Computed values

At the optB88-vdW level, the (10-10) surface of RbTlI2 in R-3m, No. 166 (4.3 Å thick film) shows a CBM depth below vacuum of 3.65 eV.
According to r²SCAN+rVV10, the (11-20) surface of Ca2NH (dicalcium nitride hydride) in R-3m, No. 166 (7.1 Å thick film) has a CBM depth below vacuum of 1.49 eV.